Calculated properties

hexagonal CaPd2Sn [#194] / vdW-DF-cx / electronic density of states near the Fermi level (within about 0.4 eV): 0.507 states/eV per atom
orthorhombic Tl2CrFI3 [#71] / SevenNet-l3i5 (machine-learned potential) / cell volume per atom: 32.9 Å3/atom